[revTPSS] Ru2Al3 (I4/mmm), -1.5% biaxial strain in the (001) plane, other dimensions held: electronic DOS in a window of about ±0.2 eV centered on the Fermi energy = 0.263 states/eV per atom
[DFT (LDA)] BaGe3Te4 (Pm), -0.75% biaxial strain in the (100) plane: hole eff. mass (directional harmonic avg.) = 0.336 m0
[SCAN+rVV10] TiNb6In (Amm2): electronic DOS in a window of about ±0.2 eV centered on the Fermi energy = 0.913 states/eV per atom
[DFT-HSE06] CsKS (Pnma), on the lattice of RbKS: average electron effective mass = 0.30 m0
[WC] TlSbF6 (R-3) (remark: doubtful: it includes the strain energy of another functional's geometry): energy per atom referenced to the R-3m structure = -0.48 meV atom⁻¹
[DFT-HSE06] CaYPTe (R3m): average electron effective mass = 0.31 m0
[DFT-PBEsol] NaFeP (P4/nmm): electronic DOS in a window of about ±0.2 eV centered on the Fermi energy = 0.419 states/eV per atom, shear modulus (VRH average) = 42.54 GPa, E_VRH = 102.1 GPa, elastic constant C11 = 160.2 GPa, elastic constant C12 = 54.75 GPa, elastic constant C13 = 29.40 GPa
[r2SCAN+rVV10] TaRu2Ni3Al4 (P4mm): electronic DOS in a window of about ±0.2 eV centered on the Fermi energy = 0.512 states/eV per atom